We ran r2SCAN meta-GGA on the H impurity in Rh at T = 750 K and found that its free energy of grain boundary segregation is -0.390 eV, its GB segregation energy at the energetically preferred site is -0.447 eV and its ΔV per solute atom is 2.474 Å^3. We ran r2SCAN meta-GGA on the Mg impurity in Cu at T = 400 K and found that its free energy of grain boundary segregation is -0.484 eV, its GB segregation energy at the energetically preferred site is -0.618 eV and its ΔV per solute atom is 5.379 Å^3. We ran r2SCAN meta-GGA on the Hg impurity in Ta at T = 450 K and found that its free energy of grain boundary segregation is -0.387 eV, its GB segregation energy at the energetically preferred site is -0.313 eV and its ΔV per solute atom is 1.089 Å^3. When the Sc impurity in Cu at T = 850 K is calculated with r2SCAN meta-GGA, the free energy of grain boundary segregation is -0.798 eV, the GB segregation energy at the energetically preferred site is -0.983 eV and the ΔV per solute atom is 9.337 Å^3. When the Sn impurity in Ti at T = 600 K is calculated with r2SCAN meta-GGA, the free energy of grain boundary segregation is -0.231 eV, the GB segregation energy at the energetically preferred site is -0.368 eV and the ΔV per solute atom is 3.405 Å^3. When the Ir impurity in Ti at T = 550 K is calculated with r2SCAN meta-GGA, the free energy of grain boundary segregation is -0.538 eV, the GB segregation energy at the energetically preferred site is -0.675 eV and the ΔV per solute atom is -5.098 Å^3. We ran r2SCAN meta-GGA on the Sc impurity in Ru at T = 600 K and found that its free energy of grain boundary segregation is -0.587 eV, its GB segregation energy at the energetically preferred site is -0.907 eV and its ΔV per solute atom is 4.903 Å^3. We ran r2SCAN meta-GGA on the Cd impurity in W at T = 550 K and found that its free energy of grain boundary segregation is -1.394 eV, its GB segregation energy at the energetically preferred site is -1.623 eV and its ΔV per solute atom is 2.620 Å^3.